First-principles data

Task: estimate the vdW-DF-cx result for a neutral interstitial O atom in Mg$_{3}$Pd$_{2}$PtZn$_{3}$ (space group P$\bar{6}$2m, no. 189) (27-atom supercell, referenced to the pure elements) (remark: doubtful: it includes the strain energy of another functional's geometry).
Answer: E$_{form}$ -2.26 eV

Task: estimate the AM05 result for a W-on-Sn substitution in chalcopyrite zinc tin phosphide (on 1 of 8 sublattice sites).
Answer: total spin moment m$_{s}$ of the cell 1.926 μB and maximum spin magnetic moment on a single atom 1.026 μB

Task: estimate the BEEF-vdW result for a Cu-on-Mn substitution in Heusler GaIr$_{2}$Mn (on 1 of 8 sublattice sites) (remark: doubtful: it includes the strain energy of another functional's geometry).
Answer: ΔE$_{sub}$ 0.95 eV

Q: What does rev-vdW-DF2 give for a freestanding sheet of ordered Sn$_{0.625}$Ge$_{0.375}$O (space group Pmm2, no. 25) (layer count 2) (remark: doubtful)?
A: The VBM depth below vacuum is 4.67 eV.

Task: estimate the r²SCAN+rVV10 result for Al$_{5}$In(110) (space group P4/mmm, no. 123) (10.4 Å thick film).
Answer: DOS within ~0.2 eV of E$_{F}$ 0.408 states/eV per atom

Q: What does DFT (LDA) give for a neutral vacancy on the Cu sublattice in Ca$_{2}$Cu$_{3}$Ge (space group P6$_{3}$/mmc, no. 194) (simulation box of 36 atoms)?
A: The DOS within ~0.4 eV of E$_{F}$ is 0.395 states/eV per atom.

Q: What does Stillinger-Weber (force field) give for Hg$_{2}$Se$_{2}$Te$_{3}$Zn$_{3}$ (space group R3m, no. 160)?
A: The elastic modulus C$_{44}$ is 19.82 GPa, the Poisson's ratio from the Hill-averaged bulk and shear moduli is 0.328, the speed of sound (longitudinal, polycrystalline) is 3.465 km s⁻¹, the transverse wave speed c$_{T}$ in a polycrystalline solid is 1.752 km s⁻¹ and the elastic-constant Debye temperature T$_{D}$ is 192.0 K.

Q: What does MACE-MPA-0 (machine-learned potential) give for C$_{3}$HfNbV (space group P3m1, no. 156)?
A: The bulk modulus K is 289 GPa.